Compound  Symmetry  Case  Method  Remark  Result
3R-moly disulfide  -  Zn dopant on a Mo site  DFT-HSE06  -  Zn–S nearest-neighbour bond length for charge -3 2.45 Å; off-center displacement of Zn (charge state -3) 0.02 Å
Y3WB7  Cmcm  r2SCAN structure, axes a < c < b  DFT-PBEsol  -  (ρ₀λ)_a, constant mean free path 54.1 ×10⁻¹⁶ Ω m²; resistivity–mean free path product for transport along b, constant-λ approximation 80.3 ×10⁻¹⁶ Ω m²; (ρ₀λ)_c, constant mean free path 74.1 ×10⁻¹⁶ Ω m²; resistivity × mean free path (constant MFP, based on direction-averaged conductivity) 67.5 ×10⁻¹⁶ Ω m²
gas-phase dissociative ionization e⁻ + Ta(NtBu)(NEtMe)2 → Ta(NtBu)(NEtMe)⁺ (rearranged) + NEtMe + 2 e⁻  -  -  r2SCAN-D4//ωB97X-D3(BJ)  not checked against measurements  minimum energy thermochemically required for the reaction at 0 K 9.46 eV
Al-decorated Mo(110)–bcc Ta(110) coincidence interface  -  one solute atom per 0.63 nm², matched at 9:8 surface cells, rotated by 19.5°, Ta strained by 1.1% and 1.1%  DFT-PBEsol  not checked against measurements; an idealized interface, with no sites tried inside the Ta; an atom of the conductor has entered the other material  solute binding energy at the most stable site relative to a substitutional site in bulk Mo, negative if bound 0.14 eV
CuAu-ordered GaAlAs2  P-4m2  Pt on Ga's site, an ordered alloy  DFT-HSE06  -  most positive thermodynamically stable charge state 1 e; lowest stable charge state q -2 e
(111)-oriented SrTiO3/BaZrO3 perovskite superlattice  -  3 and 1 cation planes in turn, stress-free, space group P1, pseudocubic axes a ≤ b ≤ c, single domain at 0 K and fixed strain  DFT-PBEsol  the same calculation in r2SCAN+rVV10 missed its lab check; functionals disagree on how polar it is; the cell is polar, so this may be a frozen ferroelectric's response; its symmetry isn't settled; omits the quantum motion that keeps real SrTiO3 non-polar  static relative permittivity εr (lowest principal value) 190; second-largest principal static dielectric constant 477; highest principal value of the static permittivity tensor 570
gaseous CCl2BrI  -  name: bromodichloroiodomethane  ωB97M-V//ωB97X-D3(BJ)  the ion is at best metastable  adiabatic ionization energy (AIE) 9.59 eV
F-adsorbed NiSi(010) (0.9 atoms/nm² on the bare surface, Pnma setting with b shortest)  -  reaction HF(g) → F(surface) + 1/2 H2(g), 1.13 nm² cell  RPBE//r2SCAN+rVV10  not checked against measurements; a rebuilt layer, which a real surface needn't reach; the starting surface has a lower form  average ΔE of reaction over the coverage range from zero to the present coverage -1.46 eV
amorphous InGaZnO4 cooled from the melt at 3 K/ps  -  O atom (bonded to 1 In, 1 Ga and 2 Zn; 3.32 Å from the defect) at interstitial H (charge -1; as a hydroxyl; nearest metals Zn at 2.3 Å, Zn at 2.6 Å, Zn at 2.6 Å, In at 2.7 Å and Zn at 2.9 Å)  LAK on r2SCAN geometries  such values missed their lab check; a learned potential made the glass; metals trap two of the electrons, and in HSE06 such forms are almost never as stable as charge +1; includes a lasting rearrangement of the glass  C_Q(¹⁷O) 2.33 MHz
substitutional F on the O site in amorphous In-Zn-O (In:Zn = 1:1)  -  at an O site originally bonded to In at 2.10 Å, In at 2.14 Å, In at 2.17 Å, In at 2.18 Å  DD-PBE0  a learned potential made the glass; not checked against measurements; one site in one model  trap depth Ec − Et (−/+) -0.95 eV
dissociation of adsorbed IrH(PF3)2 into adsorbed Ir(PF3)2 and H on Ir(111)  -  -  harmonic transition-state theory on rev-vdW-DF2  this method missed its lab check on barriers  base-10 logarithm of the forward reaction rate constant in s⁻¹ at 200 °C 11.5; base-10 logarithm of the forward reaction rate constant in s⁻¹ at 300 °C 11.8; base-10 logarithm of the forward reaction rate constant in s⁻¹ at 400 °C 12.0; log10 of the reverse rate constant in s⁻¹ at 300 °C, per site at unit coverages 12.0
(0001) surface of β-Si3N4 covered by 6.0 NH2 and 6.0 NH per nm²  -  reaction N-H* + AlMe2Cl → N-AlMeCl* + CH4 (first ligand exchange), 1.50 nm² cell  r2SCAN+rVV10  -  d_Al-N (new bond, final state) 1.76 Å
W–O bond scission of WO* to W* + O* over the Si termination of tetragonal WSi2(112)  -  -  optB88-vdW//rev-vdW-DF2  the same calculation in rev-vdW-DF2 missed its lab check; the saddle has no imaginary mode on a rigid slab; a much lower path may exist  intrinsic activation energy of the surface step, from the adsorbed reactant 1.57 eV
amorphous SiO2 surface at a coverage of 4.1 OH per nm²  -  Ti atom (bonded to 4 O, and to O of the surface) of intact adsorbed Ti(OMe)4, coverage 0.69 per nm²  HSE06 ΔSCF on r2SCAN+rVV10 geometries  not checked against measurements; one small patch, and a learned potential made the glass; the surface is metastable, as it has a lower form; less sure for a transition metal in a compound  core-level Ti 2p3/2 binding-energy shift (relative to Ti bonded to 4 O in gaseous Ti(OMe)4) 0.67 eV
dissociation of SiIN(CH3)2* into SiN(CH3)2* and I* on the Si-terminated TiSi(210) surface (lattice parameters b < c < a)  -  -  r2SCAN+rVV10//rev-vdW-DF2  not checked against measurements  reaction energy E_rxn, non-interacting separate adsorbates 0.04 eV
a-In–Ga–Zn–O with cation ratio In:Ga:Zn = 3:2:1  -  Ga atom (neighbours O at 1.82, 1.87 and 1.94 Å; nearest metal Zn at 2.80 Å; 2.2 Å from the defect) with the most spin in its sphere at an O vacancy (charge +1; the missing O was bonded to 1 In and 2 Ga; nearest metals In at 2.1 Å, Ga at 2.2 Å, Ga at 2.4 Å, Ga at 3.2 Å and In at 3.8 Å)  HSE06 on r2SCAN geometries  a learned potential made the glass; this form is never the stable one in HSE06  s contribution to the local spin moment in the PAW sphere 0.168 electrons; l = 1 projected spin population in the atom's PAW augmentation sphere 0.131 electrons; net spin of d character in the atom's projector augmented-wave sphere 0.001 electrons
rutile TiO2 with 5 Ge for Ti in 8 formula units  -  one quasi-random cell, stress-free, space group Immm, the ideal rutile cell's axes a ≤ b  DFT (LDA)  the same calculation in r2SCAN+rVV10 missed its lab check; undoped rutile TiO2 comes out much too soft  soft-mode wavenumber along a 73 cm⁻¹; polar soft-mode frequency ωSM along b 73 cm⁻¹; soft-mode wavenumber along c 393 cm⁻¹; soft-mode fraction of the ionic dielectric constant along a 0.18; fractional soft-mode contribution to ε_ion along b 0.18; soft-mode fraction of the ionic dielectric constant along c 0.89
hydroxylated wurtzite ZnO(0001), with 5.6 bridging OH per nm²  -  reaction O-H* + InEt3 → O-InEt2* + C2H6 (first ligand exchange), 1.08 nm² cell  RPBE//r2SCAN+rVV10  not checked against measurements; the polar slab has an unscreened field  reactant adsorption energy (negative if bound) -0.05 eV; reaction energy ΔE, separated reactants → separated products -1.00 eV; reaction energy from separated reactants to separated products, best site found -1.20 eV; reaction energy ΔE, separated reactants → adsorbed products (before desorption) -0.69 eV; energy needed to release the adsorbed product into the gas phase -0.31 eV
gaseous InO  -  name: indium monoxide  binary-encounter-Bethe (BEB) theory on Hartree-Fock orbitals with an ωB97M-V threshold  not checked against measurements  electron-impact TICS at 10 eV 0.155 Å²; electron-impact TICS at 12 eV 0.544 Å²; electron-impact TICS at 15 eV 1.24 Å²; electron-impact TICS at 20 eV 2.35 Å²; electron-impact TICS at 30 eV 3.69 Å²; electron-impact TICS at 50 eV 5.08 Å²
the reaction COOH* → CO2* + H* on Pt(111)  -  -  optB88-vdW//rev-vdW-DF2  not checked against measurements  reaction energy E_rxn, non-interacting separate adsorbates -0.04 eV
Si(111) bearing one H per top Si atom, following adsorption of 3.5 HCl per nm²  -  1.15 nm² cell  HSE06//r2SCAN+rVV10  a rebuilt layer, which a real surface needn't reach; r2SCAN+rVV10 missed its lab check on level shifts  valence band edge of the slab, referenced to the vacuum level -5.69 eV; conduction band minimum of the slab relative to vacuum -3.86 eV
the gas-phase dissociative electron attachment e⁻ + BH2(OSiMe3) → BH(OSiMe3)⁻ (rearranged) + H  -  -  r2SCAN-D4//ωB97X-D3(BJ)  not checked against measurements  minimum energy thermochemically required for the reaction at 0 K 2.93 eV
short-circuited TiB2(0001)/Al0.67Sc0.33N(0001)/TiB2(0001) capacitor with a wurtzite film and Ti-terminated electrodes  -  8 cation planes thick, ordered alloy with zigzag chains of the rarer cation, AlB2-type TiB2 strained to fit the film, abrupt single-domain model  TASK on r2SCAN+rVV10 geometries  the same calculation in HSE06 missed its lab check; the electrode is strained by up to 6.8%; sensitive to spin  electron barrier height for polarization directed away from the interface 0.78 eV; conduction-band offset from the electrode Fermi level (P toward the interface) 2.14 eV; hole SBH at the interface on the tail side of the polarization vector 3.29 eV; EF − EV at the interface that the polarisation points towards 1.93 eV
bare Cu(111)  -  reaction Hf(NO3)4 → HfN4O12* (with its ring open) at a full inhibitor layer of acetic acid (bound by AcOH → C2H3O2* + ½ H2; 6.7 per nm²), less one molecule per cell,, 1.48 nm² cell, gas at 10 Pa  transition-state theory on rev-vdW-DF2//r2SCAN+rVV10  not checked against measurements; the inhibitors move aside, over an unknown barrier; the top may be a constrained point on the way into the layer; with estimated vibrations  log10 of the net rate per site in s⁻¹ at 150 °C, ignoring competing reactions -2.4; log10 of the net rate per site in s⁻¹ at 250 °C, ignoring competing reactions -2.5; log10 of the net rate per site in s⁻¹ at 350 °C, ignoring competing reactions -4.2
molybdenum  Im-3m  vacancy-trapped oxygen, vacancies in equilibrium, under 1 bar of O2, if no compound forms  DFT-r2SCAN  not checked against measurements  base-10 logarithm of the solid solubility of oxygen at 100 °C in atoms per matrix atom -6.0; base-10 logarithm of the solid solubility of oxygen at 400 °C in atoms per matrix atom -5.0; base-10 logarithm of the solid solubility of oxygen at 800 °C in atoms per matrix atom -4.5
initial complex formed by Al(CH3)2Cl and SiH2Cl2 en route to Al(SiHCl2)(CH3)Cl and CH4 via gas-phase silylation  -  singlet  PW6B95-D3(BJ)//ωB97X-D3(BJ)  not checked against measurements  H − H(separated reactants) at 298 K -33.8 kJ/mol
monoclinic hafnium(IV) oxide  -  Mo interstitial defect, charge -3, spin 1/2, about C1 symmetry, nucleus: O with 4 Hf at 2.17 to 2.28 Å and 1 Mo at 2.23 Å, 2.23 Å from the atom with the most spin  DD-PBE0 on HSE06 geometries  this charge is never the stable one  isotropic ¹⁷O HFCC -43.5 MHz; A_dip(¹⁷O) (A∥ = A_iso + 2A_dip) -3.42 MHz; ¹⁷O NQCC -1.57 MHz; local spin population from Voronoi analysis 0.024 electrons
4H-carborundum  P63mc  B dopant on a Si site adjacent to a F dopant on a C site, 4H polytype, charge +2, Cs symmetry  PBEsol at r2SCAN's lattice  -  mean B–C distance (defect B to 3 C neighbours) 1.627 Å; mean F–Si distance (defect F to 2 Si neighbours) 1.972 Å
gaseous Te(CF3)2  -  name: bis(trifluoromethyl)tellurium  binary-encounter-Bethe (BEB) theory on Hartree-Fock orbitals with an ωB97M-V threshold  not checked against measurements  Maxwellian EII rate coefficient at kT_e = 2 eV 2.4e-16 m³/s; Maxwellian EII rate coefficient at kT_e = 3 eV 1.7e-15 m³/s; Maxwellian EII rate coefficient at kT_e = 5 eV 1.1e-14 m³/s; Maxwellian EII rate coefficient at kT_e = 10 eV 6.2e-14 m³/s
C-type scandium sesquioxide  -  Al interstitial defect, in the growth that favours it most, with chemical potentials relative to the elements of -0.14 eV for Al  r2SCAN with HSE06 band edges  a lower state may be missing; not checked against measurements  E_f(q = +1, EF = E_VBM) 0.53 eV; E_f(q = 0, EF = E_VBM) 5.08 eV; E_f(q = -1, EF = E_VBM) 10.95 eV
the reaction Mo(NH)Cl4* → Mo(NH)Cl3* + Cl* on Mo/N-terminated β-Mo2N(001)  -  -  rev-vdW-DF2  -  r(Mo···Cl) of the scissile bond in the transition structure 3.15 Å; magnitude of the imaginary vibrational wavenumber at the saddle point, slab kept rigid 83 cm⁻¹; net QTAIM charge on the adsorbate in the transition state -1.49 e; zero-point energy correction to the forward activation energy -0.02 eV
bare WC(0001), ending in W versus methylated amorphous SiO2 (a model of SiOCH), with 2.8 Si-CH3 and 1.4 OH per nm²  -  initial uptake of bis(ethylcyclopentadienyl)ruthenium after the inhibitor aniline (100 Pa; a layer with a one-molecule gap in each cell wherever it stays), precursor at 10 Pa  transition-state theory on rev-vdW-DF2//r2SCAN+rVV10 (no better than guessing on published processes)  this method missed its lab check on sticking probabilities; first steps on ideal surfaces, not a film's selectivity; one patch of a glass that a learned potential made; the slab may have a lower form; this approach missed its lab check on selectivity; uptake on SiOCH is rough; uptake on WC(0001) may be too high  orders of magnitude in uptake-rate ratio, WC(0001) over SiOCH, at 250 °C 17.8; orders of magnitude in uptake-rate ratio, WC(0001) over SiOCH, at 350 °C 15.0